DFT results

The point defect N(Te) in KLaTe2 (space group R-3m) was studied in HSE06 (remark: further charges may be stable), where its transition level above valence band (+2/+1) equals 0.08 eV, its transition level below conduction band (+2/+1) equals 2.13 eV, its transition level above valence band (+1/-1) equals 0.37 eV and its transition level below conduction band (+1/-1) equals 1.83 eV.
Cl on S's site in Cu2S (space group P43212) (in the growth that favours it most) was studied in r2SCAN with HSE06 band edges, where its formation energy with Fermi level at valence band top (charge +1) equals 0.28 eV, its formation energy with Fermi level at valence band top (charge 0) equals 1.84 eV and its formation energy with Fermi level at valence band top (charge -1) equals 3.55 eV.
Within HSE06, Cu on Ga's site next to Te on As's site in zinc-blende GaAs (space group F-43m) is found to have a binding energy (positive if they attract) (Fermi level at the valence band's top) of 0.45 eV, a binding energy (positive if they attract) (Fermi level at mid-gap) of 0.89 eV, a binding energy (positive if they attract) (Fermi level at the conduction band's bottom) of 0.89 eV and a binding energy (positive if they attract) (between neutral defects) of 1.80 eV.
Within r2SCAN+rVV10 with HSE06 band edges, the point defect Zr(Sm) in NaSmSe2 (space group R-3m) (remark: further charges may be stable) is found to have a zero phonon line (hole capture at charge 0) of 2.04 eV, a relaxation energy (hole capture at charge 0) of 0.30 eV, a mean phonon energy (hole capture at charge 0) of 22 meV, a lower bound on the Huang Rhys factor (hole capture at charge 0) of 13.6, a classical barrier to nonradiative capture (hole capture at charge 0) of 2.56 eV and an emission peak if radiative (hole capture at charge 0) of 1.75 eV.
The (001) surface of RbCrI3 (space group C2/c) (ending in I over Cr, from the bulk band edges) was studied in HSE06, where its electron affinity equals 4.18 eV.
The point defect Mg(In) in thortveitite-type In2Si2O7 was studied in r2SCAN with HSE06 band edges (remark: further charges may be stable), where its transition level above valence band (0/-1) equals 1.65 eV and its transition level below conduction band (0/-1) equals 3.06 eV.
Mg on Zn's site in ZnSO4 (space group Pnma) (in the growth that favours it most) was studied in r2SCAN with HSE06 band edges (remark: By its imaginary polar vibration the perfect crystal would distort at 0 K, and these numbers are for the undistorted form), where its formation energy with Fermi level at valence band top (charge 0) equals -0.07 eV.
Within HSE06, the point defect V(S) in La4Si2O7S3 (space group I41/amd) (4a position with (x, y, z) = (0, 0.75, 0.12)) (remark: further charges may be stable) is found to have a transition level above valence band (+2/+1) of 2.65 eV, a transition level below conduction band (+2/+1) of 1.09 eV, a transition level above valence band (+1/0) of 3.42 eV and a transition level below conduction band (+1/0) of 0.32 eV.
the tetragonal Ba2YCu3O6(103) surface (O-terminated, with O and O beneath) was studied in r2SCAN, where its moment within spheres of topmost atoms (Cu) equals 0.32 μB.
C on O's site in BaWO4 (space group P21/c) (site 4e at 0.22 0.73 0.55, in the growth that favours it most) was studied in r2SCAN with HSE06 band edges (remark: further charges may be stable), where its formation energy with Fermi level at valence band top (charge -2) equals 11.25 eV.
Within r2SCAN, the Mg2OS(101) surface (space group Pmmn) (S-terminated, with MgO beneath) is found to have a theoretical gap at face of 3.17 eV.
The point defect O(i) in forsterite (Mg2SiO4) (space group Pnma) was studied in r2SCAN with HSE06 band edges (remark: further charges may be stable), where its zero phonon line (hole capture at charge -2) equals 3.67 eV, its relaxation energy (hole capture at charge -2) equals 1.55 eV, its mean phonon energy (hole capture at charge -2) equals 57 meV, its lower bound on the Huang Rhys factor (hole capture at charge -2) equals 27.3, its classical barrier to nonradiative capture (hole capture at charge -2) equals 0.73 eV and its emission peak if radiative (hole capture at charge -2) equals 2.13 eV.